DFT results

## AgPdTeO6 (space group #163)
r²SCAN results
orbital-resolved DOS at EF for Ag 4d (eV⁻¹ per Ag atom): 1.17
orbital-resolved DOS at EF for Pd 4d (eV⁻¹ per Pd atom): 0.23
orbital-resolved DOS at EF for Te 5s (eV⁻¹ per Te atom): 0.007
orbital-resolved DOS at EF for Te 5p (eV⁻¹ per Te atom): 0.039
orbital-resolved DOS at EF for O 2p (eV⁻¹ per O atom): 0.21